We ran GGA-PBE on ZnCd$_{2}$MgO$_{4}$ in #156 and found that its a-axis length is 3.434 Å, its c is 11.35 Å, its ρ is 5.423 g/cm³ and its average nearest-neighbor distance is 2.045 Å. When SnMg$_{2}$SiN$_{4}$ in #5 (P = 8 GPa) is calculated with r2SCAN meta-GGA, the average volume per atom is 11.6 Å3/atom.